- Co2NiAgAl4 [Pmmm], -1.5% uniaxial strain along [100], other dimensions held: PBEsol mean distance to the closest neighbouring atom 2.466 angstrom, shortest Al–neighbor distance in the first coordination shell 2.408 angstrom, longest Al bond length in the first coordination shell 3.045 angstrom
- Zn3Mg2O5 [Imm2, orthorhombic], -4.5% uniaxial strain along [100]: PBEsol volume per atom 11.7 Å³ per atom
- BaSi2 [P6/mmm, hexagonal], at 2 GPa: RPBE wavenumber of the lowest-lying optical phonon at the Brillouin zone centre (negative if imaginary) -63.36 cm^-1
- GaCrSr3O6 [R-3c, rhombohedral]: r2SCAN magnetization M 0.00 Bohr magnetons per atom
- MoTaSSe3 [P3m1, trigonal]: PBE+D3(BJ) average DOS within approximately ±0.2 eV of the Fermi level 0.441 states/eV per atom
- Pt9NdEu2 [R-3m, rhombohedral]: PBE+U (remark: 4f levels left out) computed band gap on the k-point mesh, which may exceed the true gap (0 if below 0.1 eV) 0.00 eV
- Sn4GePb7 [Cm, monoclinic]: r2SCAN heat of formation 0.15 eV/atom
- Ni3In [Cmmm, orthorhombic], on the lattice of PdNi3: PBEsol average DOS within approximately ±0.2 eV of the Fermi level 1.014 states/eV per atom, spin polarization near the Fermi level -15.59 %, highest spin magnetic moment among all atomic sites 0.157 Bohr magnetons